Computed values

Formula  Method  Remark  Thermochemical reaction threshold ΔE(0 K) [eV]
the gas-phase dissociative ionization e⁻ + PH2Me → PHMe + H⁺ + 2 e⁻  ωB97M-V//ωB97X-D3(BJ)  not checked against measurements  16.89